First-principles data

Formula  Symmetry  System  Functional  Remark  Result  experiment
MgTi4O8  R-3m  +1% biaxial strain in the (0001) plane  DFT-LDA  -  DOS near EF (about ±0.4 eV) 0.334 states/eV per atom; energy relative to the unstrained structure 2.221 meV atom⁻¹; direction-averaged in-plane stress σip (positive for tension) 3.391 GPa  -
Mo1 Re1 S8 W2  P3m1, #156  -  GFN1-xTB (tight binding)  doubtful: it relaxed to a cell whose proportions differ from the given one's by over 8%  DOS near EF (about ±0.4 eV) 0.212 states/eV per atom  -
manganese disulfide  Pa3̄, #205  -  DFT-LDA  -  DOS near EF (about ±0.4 eV) 0.759 states/eV per atom; spin polarization ratio near the Fermi energy -89.76 %; largest local spin magnetic moment μ_spin 0.986 Bohr magnetons  MnS2 (pyrite, Pa-3): ordered moment 5 μB (for Mn)
Co2 Cu1 O2 S2  Imma, #74  -  DFT (PBEsol)  doubtful  DOS near EF (about ±0.4 eV) 0.564 states/eV per atom  -
Ta3V7Ge6  P-62m  +1.5% biaxial strain in the (10-10) plane  DFT (PBEsol)  -  DOS near EF (about ±0.4 eV) 0.744 states/eV per atom; energy relative to the unstrained structure 7.278 meV atom⁻¹; direction-averaged in-plane stress σip (positive for tension) 5.421 GPa  -
Co3 Pd2  I4/mmm, #139  spins ferromagnetic  DFT (PBEsol)  -  DOS near EF (about ±0.4 eV) 1.086 states/eV per atom; spin polarization ratio near the Fermi energy -65.40 %; largest local spin magnetic moment μ_spin 1.871 Bohr magnetons  -
Si9 Sn5  R3m, #160  on the lattice of Ge5Si9  DFT (PBEsol)  -  DOS near EF (about ±0.4 eV) 0.117 states/eV per atom  -
C5 Pb1 Si5 Sn1  P3m1, #156  -  DFT-LDA  doubtful  DOS near EF (about ±0.4 eV) 0.157 states/eV per atom  -